Calculated properties

Sr2LuWO6 (space group C2/m) | r2SCAN+U | formation energy per atom -3.16 eV/atom
La6GeSb2S3 (space group C2/m) | r2SCAN+rVV10 | DOS at the Fermi level (SOC included) 0.37 per eV per atom
In3SBr7 (space group P3m1) | r2SCAN + spin-orbit coupling | valence-band spin-splitting energy 22 meV | conduction band spin-splitting energy 0.00 meV
AgScW2O8 (space group P1) | r2SCAN meta-GGA | mean Bader basin volume V_Bader of Ag 17.9 Å^3 | mean Bader basin volume V_Bader of Sc 9.2 Å^3 | mean Bader basin volume V_Bader of W 9.2 Å^3 | mean Bader basin volume V_Bader of O 13.4 Å^3
Sr5Cr3F19 (space group P1) | r2SCAN+U | depth of the other spin channel's band edge below the valence band maximum 1.78 eV | E_CBM(opposite spin) − E_CBM 1.26 eV
HfSn(PO4)2 (space group C2/m) | r2SCAN meta-GGA | B/G ratio 1.70 | P-wave velocity VP 4.96 km s⁻¹ | transverse sound velocity 2.85 km s⁻¹ | mean sound velocity vm 3.16 km s⁻¹ | characteristic Debye temperature Θ 392 K | κph,min 1.0 W/m·K
CsNaTcF6 (space group P-31c) | r2SCAN meta-GGA | n-type DOS effective mass 25 m_0 | effective density of states in the conduction band at 300 K 3.2e+21 cm^-3 | spacing of the two lowest conduction bands in the spin channel of the CBM 0.00 eV | separation between the spin-up and spin-down conduction band minima 1.36 eV | hole DOS effective mass 25 m_0 | effective DOS Nv (T = 300 K) 3.1e+21 cm^-3
InGaTeSe (space group P3m1) | r2SCAN+rVV10 | volume 29.9 Å³/atom
Sc2V2C3 (space group C2/m) | r2SCAN meta-GGA | worst-axis ρ0λ 32.1 ×10⁻¹⁶ Ω m²
Ba3MgZn2 (space group P4/mmm) | r2SCAN meta-GGA | unscreened free-carrier plasma energy ħω_p 4.04 eV | lowest of the three principal unscreened plasma energies 3.86 eV | ħω of the lowest plasmon 8.12 eV | plasmonic figure of merit −ε′/ε″ at 633 nm 0.24 | fraction of incident sunlight absorbed by an opaque specimen 38 % | VLT (10 nm film) 35 %
La3Co2B2N3 (space group I4/mmm) | r2SCAN meta-GGA | magnitude of CQ(B) 1.15 MHz | position of the highest-frequency peak in the boron NQR spectrum 0.577 MHz
Ba2SrSnSe4 (space group P2/m) | r2SCAN+rVV10 | volume 32.4 Å³/atom
Tl3Y2NpS6 (space group C2/m) | r2SCAN+rVV10 | electron effective mass at 3° from the normal to the ab plane 0.87 m_0 | effective mass mn* for electrons 3° away from the a axis 1.5 m_0 | b-axis electron effective mass 1.6 m_0
LaScZrIr2 (space group I-4m2) | r2SCAN meta-GGA | DOS at the Fermi level (SOC included) 0.66 per eV per atom | E_coh (SOC) 6.10 eV/atom
ScGaAl (space group Immm) | r2SCAN meta-GGA | plasma energy ħω_p 4.25 eV | r.m.s. Fermi speed 6.02 ×10⁵ m/s | λ × ρ0 18.0 ×10⁻¹⁶ Ω m² | ħω_p,min 3.24 eV | maximum Drude plasma frequency 5.23 eV | product of bulk resistivity and mean free path (ρ0λ) along the optimal axis 13.1 ×10⁻¹⁶ Ω m²
Ho5Si3C (space group P63/mcm) | r2SCAN meta-GGA | imaginary part of the interband dielectric function at 0.5 eV 28 | imaginary part of the interband dielectric function at 0.75 eV 17 | imaginary part of the interband dielectric function at 1 eV 27 | imaginary part of the interband dielectric function at 1.25 eV 26 | imaginary part of the interband dielectric function at 1.5 eV 15 | imaginary part of the interband dielectric function at 2 eV 14
Li6Gd2UN6 (space group P-31m) | r2SCAN meta-GGA | n-type DOS effective mass 5.1 m_0 | effective density of states in the conduction band at 300 K 2.9e+20 cm^-3 | spacing of the two lowest conduction bands in the spin channel of the CBM 0.06 eV | hole eff. mass 1.3 m_0 | hole DOS effective mass 1.3 m_0 | effective DOS Nv (T = 300 K) 3.8e+19 cm^-3
Mg3Ni2Ga9 (space group Immm) | r2SCAN meta-GGA | 3d orbital population per Ni atom (occupied states) 8.9 | occupied Ni 3d band centre relative to EF -2.12 eV | 4s orbital population per Ga atom (occupied states) 1.1 | occupied Ga 4s band centre relative to EF -7.00 eV | 4p orbital population per Ga atom (occupied states) 2.5 | occupied Ga 4p band centre relative to EF -3.99 eV
SrAu4Ga8Si (space group P4mm) | r2SCAN meta-GGA | density of states at the Fermi level 0.31 per eV per atom
La4TiSn8 (space group Pmm2) | r2SCAN meta-GGA | DOS at the Fermi level (SOC included) 0.51 per eV per atom
Ti2MoCo (space group P4/mmm) | r2SCAN meta-GGA | formation energy per atom -0.20 eV/atom
Sr4AlSb4 (space group P42/nmc) | r2SCAN+rVV10 | CIELAB lightness L* 61 | CIE 1976 a* coordinate 0.00 | colour coordinate b* -5 | CIE 1976 a,b chroma 5
CaSi(PO4)2 (space group C2/m) | r2SCAN meta-GGA | elastic tensor component C44 79.3 GPa | elastic tensor component C55 61.6 GPa | elastic tensor component C66 90.3 GPa | elastic tensor component C15 -26.0 GPa | elastic tensor component C25 -25.4 GPa | elastic tensor component C35 -13.9 GPa
MnPt6In (space group P4/mmm) | r2SCAN meta-GGA | real part ε1 of the complex permittivity for 633 nm light -0.84 | ε2 at 633 nm 27